| Formula | Symmetry | System | expt. | Theory | Remark | Calculated band gap [eV] |
|---|---|---|---|---|---|---|
| Nb4Ta3Mo2 | P-3m1 | - | - | HSE06 hybrid DFT | - | 0.0 |
| bct silicon | I4/mmm | - | Si (cubic, Fd-3m): band gap = 1.12 eV (298 K) | r2SCAN0 | - | 1.5 |
| trigonal ScLaCN2O2 | P3m1 | on the lattice of LaYCN2O2 | - | DD-r2SCANH | - | 5.2 |
| rhombohedral tin monophosphide | R3m | - | - | HSE06+D3(BJ) | doubtful | 0.2 |
| cubic InZr3 | Pm-3n | - | - | r2SCAN-L | - | 0.0 |
| SrPb2O2Cl2 | C2/m | - | - | HSE06 hybrid DFT | - | 3.4 |
| tetragonal Ti2SiAsTe2 | P-4m2 | - | - | r2SCAN meta-GGA | - | 0.0 |
| rhombohedral BiCu2CsCl6 | R-3 | - | - | HSE06 hybrid DFT | - | 3.5 |
| orthorhombic Cu5Mn | Cmmm | - | - | PBEsol+DMFT | - | 0.0 |
| tetragonal InCd2KSe4 | I-42m | - | - | r2SCANh | - | 1.6 |
| Pb6SSe3Te2 | Pmm2 | - | - | HSE06 hybrid DFT | - | 0.7 |
| Na4BeAs2 | R-3m | - | - | HSE06 hybrid DFT | - | 1.3 |
| monoclinic V2FeS6 | C2/m | - | - | MVS | - | 0.0 |
| orthorhombic Sn2Ba | Imma | - | - | DFT (PBEsol) | - | 0.0 |
| monoclinic Sc4CN | P2/m | - | - | optB86b-vdW | - | 0.0 |
| hexagonal AuYSi | P6_3mc | - | - | HSEsol | - | 0.0 |